Computed values

Within r²SCAN, Sr4Mg3Rh2 (C2/m) is found to have a ρλ figure of merit along the worst transport axis of 35.5 ×10⁻¹⁶ Ω m².
Within r²SCAN, Y3CoGa5 (P-62m) is found to have a ρλ figure of merit along the worst transport axis of 26.6 ×10⁻¹⁶ Ω m².
Within r²SCAN, GdUIr2 (P2_1/m) is found to have a ρλ figure of merit along the worst transport axis of 21.2 ×10⁻¹⁶ Ω m² and a spin polarization P of the electric current of -42 %.
Within r²SCAN, TiMoB4 (Immm) is found to have a ρλ figure of merit along the worst transport axis of 10.6 ×10⁻¹⁶ Ω m².
Within r²SCAN, Y4GaSe2S (P2/m) is found to have a ρλ figure of merit along the worst transport axis of 25.5 ×10⁻¹⁶ Ω m².
Np3Si2 (P4/mbm) was studied in r²SCAN, where its ρλ figure of merit along the worst transport axis equals 27.4 ×10⁻¹⁶ Ω m² and its spin polarization P of the electric current equals -10 %.
HfSn2 (Fddd) was studied in r²SCAN, where its ρλ figure of merit along the worst transport axis equals 17.1 ×10⁻¹⁶ Ω m².
Ca2Ag4Al3 (Cmce) was studied in r²SCAN, where its ρλ figure of merit along the worst transport axis equals 22.5 ×10⁻¹⁶ Ω m².
Within r²SCAN, YAm6O12 (R-3) is found to have a ρλ figure of merit along the worst transport axis of 70.0 ×10⁻¹⁶ Ω m² and a spin polarization P of the electric current of 100 %.
TaNbGe2As2 (P4mm) was studied in r²SCAN, where its ρλ figure of merit along the worst transport axis equals 44.8 ×10⁻¹⁶ Ω m².
BaNiAuP (P4/nmm) was studied in r²SCAN, where its ρλ figure of merit along the worst transport axis equals 75.1 ×10⁻¹⁶ Ω m².
Within r²SCAN, CrRhIr2 (Ama2) is found to have a ρλ figure of merit along the worst transport axis of 15.8 ×10⁻¹⁶ Ω m².
Within r2SCAN+rVV10, Na2MnCrTe4 (P2/m) is found to have a ρλ figure of merit along the worst transport axis of 102 ×10⁻¹⁶ Ω m² and a spin polarization P of the electric current of 100 %.
Sr2In3Bi2 (C2/m) was studied in r2SCAN+rVV10, where its ρλ figure of merit along the worst transport axis equals 53.4 ×10⁻¹⁶ Ω m².
Within r²SCAN, Li2MnVSe4 (P2/m) is found to have a ρλ figure of merit along the worst transport axis of 63.8 ×10⁻¹⁶ Ω m² and a spin polarization P of the electric current of 100 %.
Sc2Pd4GaAl (P4/mmm) was studied in r²SCAN, where its ρλ figure of merit along the worst transport axis equals 10.2 ×10⁻¹⁶ Ω m².
Within r²SCAN, Mg4Rh5Ge (P4/mmm) is found to have a ρλ figure of merit along the worst transport axis of 27.6 ×10⁻¹⁶ Ω m².
Within r²SCAN, Ti4W2Ge3C3 (C2/c) is found to have a ρλ figure of merit along the worst transport axis of 34.4 ×10⁻¹⁶ Ω m².
Within r²SCAN, SrAu2Ga2 (P4/nmm) is found to have a ρλ figure of merit along the worst transport axis of 29.7 ×10⁻¹⁶ Ω m².
Within r²SCAN, Ca2Pd4As3 (I-4m2) is found to have a ρλ figure of merit along the worst transport axis of 44.3 ×10⁻¹⁶ Ω m².
YZn10Al2 (Fmmm) was studied in r²SCAN, where its ρλ figure of merit along the worst transport axis equals 19.8 ×10⁻¹⁶ Ω m².
La8Sn5S (I-4) was studied in r²SCAN, where its ρλ figure of merit along the worst transport axis equals 70.5 ×10⁻¹⁶ Ω m² and its spin polarization P of the electric current equals 67 %.
Within r²SCAN, La2Y2Mg (C2/m) is found to have a ρλ figure of merit along the worst transport axis of 25.8 ×10⁻¹⁶ Ω m².
Within r²SCAN, Ag5Au12Ga2 (C2/m) is found to have a ρλ figure of merit along the worst transport axis of 20.1 ×10⁻¹⁶ Ω m².